Calculated properties

RPBE on r²SCAN+rVV10 geometries run on wurtzite Al0.67Sc0.33N(0001) film sandwiched between two Al(111) electrodes under short-circuit boundary conditions, 8 cation planes thick, ordered alloy with zigzag chains of the rarer cation, fcc Al strained to fit the film, abrupt single-domain model, with 1 N added for each outermost cation at its top interface, polarized toward the top interface (remark: not checked against measurements; an electrode reconstructed; an electrode reconstructed in the reference capacitor; includes any change in the interface's reconstruction) finished: ΔE vs. the stoichiometric interface (ref. N2, 0 K, uncorrected) = -1.73 eV per N added
RPBE on r²SCAN+rVV10 geometries run on TiN/Al0.67Sc0.33N/TiN stack in short circuit ((0001)-oriented wurtzite film, Ti-terminated (111) electrodes), 8 cation planes thick, ordered alloy with zigzag chains of the rarer cation, rock-salt TiN strained to fit the film, single domain, with 1/3 N added for each outermost cation at its top interface, polarized toward the top interface (remark: not checked against measurements; the electrode is strained by up to 5.6%; includes any change in the interface's reconstruction) finished: ΔE vs. the stoichiometric interface (ref. N2, 0 K, uncorrected) = -1.67 eV per N added